First-principles data

Ca2Ir2Zn2B in I4/mmm, no. 139 | DFT (r2SCAN) | magnetic moment: 0.0 Bohr magnetons per atom
MnAg7O2 in R-3m | DFT (r2SCAN) | magnetic moment: 0.0 Bohr magnetons per atom
Ti2ReFe in Fm-3m, no. 225 | DFT (r2SCAN) | magnetic moment: 0.2 Bohr magnetons per atom
Ni3Fe2O6 in C2/m, no. 12 | r2SCAN+U | magnetic moment: 0.4 Bohr magnetons per atom
chalcopyrite MgSnAs2 in I-42d, no. 122 | r2SCAN+rVV10 | magnetic moment: 0.0 Bohr magnetons per atom
Al2SiS in I-42d, no. 122 | DFT (r2SCAN) | magnetic moment: 0.0 Bohr magnetons per atom
HoLuS3 in R32 | DFT (r2SCAN) (remark: 4f moments left out) | magnetic moment: 0.0 Bohr magnetons per atom
RbAg2Cl3 in Immm, no. 71 | hybrid DFT (HSE06) | magnetic moment: 0.0 Bohr magnetons per atom
perovskite-type CeRh3B | DFT (r2SCAN) | magnetic moment: 0.0 Bohr magnetons per atom
Cs3Gd2Cl9 in P-3m1, no. 164 | r2SCAN+rVV10 (remark: the magnetic order is undecided) | magnetic moment: 0.0 Bohr magnetons per atom
NiAs-type palladium antimonide | DFT (r2SCAN) | magnetic moment: 0.0 Bohr magnetons per atom
LiPF6 (lithium hexafluorophosphate) in P-31c, no. 163 | r2SCAN0 | magnetic moment: 0.0 Bohr magnetons per atom
hexagonal TlNiF3 in P6_3/mmc, no. 194 | DFT (r2SCAN) | magnetic moment: 0.1 Bohr magnetons per atom; vs experiment: saturation moment per atom = 0.084 μB (6H, 77 K)
Cs2RhH5 in Fmm2, no. 42 | DFT (r2SCAN) | magnetic moment: 0.0 Bohr magnetons per atom
RaBaHf2O6 in Fm-3m | hybrid DFT (HSE06) | magnetic moment: 0.0 Bohr magnetons per atom
Mg2Mn3CrO8 in C2/m, no. 12 | DFT (r2SCAN) | magnetic moment: 0.1 Bohr magnetons per atom